When Rh2Pd3 (space group R-3m, rhombohedral) is calculated with r2SCAN, the elongation of the equilibrium morphology is 1, the flatness of the crystal's equilibrium form is 1.17, the percentage area of the main crystallographic form in the equilibrium habit is 41 %, the mean surface energy of the equilibrium morphology is 1.758 J m⁻², the formation energy E_f of 5 nm NPs is 0.239 eV per atom and the particle sphericity from the Wulff construction is 0.92.

When Ni3Cu (space group I4/mmm, tetragonal) is calculated with r2SCAN, the elongation of the equilibrium morphology is 1, the flatness of the crystal's equilibrium form is 1, the mean surface energy of the equilibrium morphology is 2.11 J m⁻², the formation energy E_f of 5 nm NPs is 0.224 eV per atom, the particle sphericity from the Wulff construction is 0.92 and the contribution of {001} to the surface area of the equilibrium crystal shape (ECS) is 4.9 %.

We ran r2SCAN+rVV10 on L21 YbAu2In and found that its elongation of the equilibrium morphology is 1, its flatness of the crystal's equilibrium form is 1, its percentage area of the main crystallographic form in the equilibrium habit is 46 %, its mean surface energy of the equilibrium morphology is 1.145 J m⁻², its formation energy E_f of 5 nm NPs is -0.535 eV per atom and its particle sphericity from the Wulff construction is 0.97.

When CuCd2AlSe4 (space group I-42m) is calculated with r2SCAN+rVV10, the elongation of the equilibrium morphology is 1.1, the flatness of the crystal's equilibrium form is 1, the percentage area of the main crystallographic form in the equilibrium habit is 41 %, the mean surface energy of the equilibrium morphology is 0.55 J m⁻², the formation energy E_f of 5 nm NPs is -0.611 eV per atom and the particle sphericity from the Wulff construction is 0.93.

We ran r2SCAN on Zr4Ni2N (space group Fd-3m, cubic) and found that its elongation of the equilibrium morphology is 1, its flatness of the crystal's equilibrium form is 1, its mean surface energy of the equilibrium morphology is 2.11 J m⁻², its formation energy E_f of 5 nm NPs is -0.584 eV per atom and its particle sphericity from the Wulff construction is 0.99.

We ran r2SCAN on Cu5In (space group P-62m, hexagonal) and found that its elongation of the equilibrium morphology is 1.03, its flatness of the crystal's equilibrium form is 1, its percentage area of the main crystallographic form in the equilibrium habit is 33 %, its mean surface energy of the equilibrium morphology is 1.31 J m⁻², its formation energy E_f of 5 nm NPs is 0.147 eV per atom and its particle sphericity from the Wulff construction is 0.96.

When Zr4ZnGa3 (space group Pmm2) is calculated with r2SCAN, the elongation of the equilibrium morphology is 1.07, the flatness of the crystal's equilibrium form is 1.068, the mean surface energy of the equilibrium morphology is 1.68 J m⁻², the formation energy E_f of 5 nm NPs is -0.330 eV per atom and the particle sphericity from the Wulff construction is 0.91.

We ran r2SCAN on Cu5Si (space group P-62m, hexagonal) and found that its elongation of the equilibrium morphology is 1.11, its flatness of the crystal's equilibrium form is 1, its percentage area of the main crystallographic form in the equilibrium habit is 43 %, its mean surface energy of the equilibrium morphology is 1.42 J m⁻², its formation energy E_f of 5 nm NPs is 0.079 eV per atom and its particle sphericity from the Wulff construction is 0.93.

When Sr4MnPdO8 (space group Cmmm, orthorhombic) is calculated with r2SCAN, the elongation of the equilibrium morphology is 1.01, the flatness of the crystal's equilibrium form is 1.44, the percentage area of the main crystallographic form in the equilibrium habit is 44 %, the mean surface energy of the equilibrium morphology is 0.939 J m⁻², the formation energy E_f of 5 nm NPs is -2.288 eV per atom and the particle sphericity from the Wulff construction is 0.85.

We ran r2SCAN+rVV10 on NaCuTe (space group P4/nmm, tetragonal) and found that its elongation of the equilibrium morphology is 1, its flatness of the crystal's equilibrium form is 1.28, its percentage area of the main crystallographic form in the equilibrium habit is 49 %, its mean surface energy of the equilibrium morphology is 0.38 J m⁻², its formation energy E_f of 5 nm NPs is -0.500 eV per atom and its particle sphericity from the Wulff construction is 0.92.

When Mn2Co4GaGe (space group R-3m, rhombohedral) is calculated with r2SCAN, the elongation of the equilibrium morphology is 1.004, the flatness of the crystal's equilibrium form is 1, the mean surface energy of the equilibrium morphology is 2.15 J m⁻², the formation energy E_f of 5 nm NPs is -0.064 eV per atom and the particle sphericity from the Wulff construction is 0.96.

When Ba4O3 (space group R-3m, rhombohedral) is calculated with r2SCAN+rVV10, the elongation of the equilibrium morphology is 1.1, the flatness of the crystal's equilibrium form is 1, the mean surface energy of the equilibrium morphology is 0.46 J m⁻², the formation energy E_f of 5 nm NPs is -2.286 eV per atom and the particle sphericity from the Wulff construction is 0.91.

When Zr5O2 (space group C2/c, monoclinic) is calculated with r2SCAN, the elongation of the equilibrium morphology is 1.06, the flatness of the crystal's equilibrium form is 1.029, the percentage area of the main crystallographic form in the equilibrium habit is 23 %, the mean surface energy of the equilibrium morphology is 1.82 J m⁻², the formation energy E_f of 5 nm NPs is -1.468 eV per atom and the particle sphericity from the Wulff construction is 0.95.

We ran r2SCAN+rVV10 on Sc3ZnO (space group Pm-3m, cubic) and found that its elongation of the equilibrium morphology is 1, its flatness of the crystal's equilibrium form is 1, its percentage area of the main crystallographic form in the equilibrium habit is 45 %, its mean surface energy of the equilibrium morphology is 1.69 J m⁻², its formation energy E_f of 5 nm NPs is -1.329 eV per atom and its particle sphericity from the Wulff construction is 0.96.

We ran r2SCAN on Ba3ZnO4 (space group R-3c) and found that its elongation of the equilibrium morphology is 1, its flatness of the crystal's equilibrium form is 1.343, its percentage area of the main crystallographic form in the equilibrium habit is 29 %, its mean surface energy of the equilibrium morphology is 0.69 J m⁻², its formation energy E_f of 5 nm NPs is -2.402 eV per atom and its particle sphericity from the Wulff construction is 0.94.

We ran r2SCAN on CsV4S8 (space group C2, monoclinic) (remark: with most of the surface rearranged) and found that its elongation of the equilibrium morphology is 1.11.

We ran r2SCAN+rVV10 on Cu2HgGeTeSe3 (space group Cm) and found that its elongation of the equilibrium morphology is 1.03, its flatness of the crystal's equilibrium form is 1.1, its percentage area of the main crystallographic form in the equilibrium habit is 19 %, its mean surface energy of the equilibrium morphology is 0.50 J m⁻², its formation energy E_f of 5 nm NPs is -0.141 eV per atom and its particle sphericity from the Wulff construction is 0.96.

We ran r2SCAN+rVV10 on Sn3As4 (space group P-43m, cubic) and found that its elongation of the equilibrium morphology is 1, its flatness of the crystal's equilibrium form is 1, its percentage area of the main crystallographic form in the equilibrium habit is 67 %, its mean surface energy of the equilibrium morphology is 0.627 J m⁻², its formation energy E_f of 5 nm NPs is 0.072 eV per atom and its particle sphericity from the Wulff construction is 0.91.

We ran r2SCAN on Ti2PbC (space group P6_3/mmc, hexagonal) and found that its elongation of the equilibrium morphology is 1, its flatness of the crystal's equilibrium form is 1.03, its percentage area of the main crystallographic form in the equilibrium habit is 45 %, its mean surface energy of the equilibrium morphology is 1.50 J m⁻², its formation energy E_f of 5 nm NPs is -0.494 eV per atom and its particle sphericity from the Wulff construction is 0.94.

We ran r2SCAN on Ba2PdO3 (space group Immm) and found that its elongation of the equilibrium morphology is 1.06, its flatness of the crystal's equilibrium form is 1.503, its percentage area of the main crystallographic form in the equilibrium habit is 44 %, its mean surface energy of the equilibrium morphology is 0.72 J m⁻², its formation energy E_f of 5 nm NPs is -2.086 eV per atom and its particle sphericity from the Wulff construction is 0.86.

When Ge4Se9 (space group Pca21) is calculated with r2SCAN+rVV10, the elongation of the equilibrium morphology is 1.28.

We ran r2SCAN on MgHf3N4 (space group Pm-3m, cubic) and found that its elongation of the equilibrium morphology is 1, its flatness of the crystal's equilibrium form is 1, its percentage area of the main crystallographic form in the equilibrium habit is 100 %, its mean surface energy of the equilibrium morphology is 1.608 J m⁻², its formation energy E_f of 5 nm NPs is -1.657 eV per atom and its particle sphericity from the Wulff construction is 0.81.

When Rb5O2 (space group C2/c, monoclinic) is calculated with r2SCAN+rVV10 (remark: with most of the surface rearranged), the elongation of the equilibrium morphology is 1.17, the flatness of the crystal's equilibrium form is 1.06, the mean surface energy of the equilibrium morphology is 0.13 J m⁻² and the formation energy E_f of 5 nm NPs is -0.862 eV per atom.

We ran r2SCAN on Sc3HfO6 (space group P21/m) and found that its elongation of the equilibrium morphology is 1.15, its flatness of the crystal's equilibrium form is 1.01, its percentage area of the main crystallographic form in the equilibrium habit is 33 %, its mean surface energy of the equilibrium morphology is 1.36 J m⁻², its formation energy E_f of 5 nm NPs is -3.530 eV per atom and its particle sphericity from the Wulff construction is 0.92.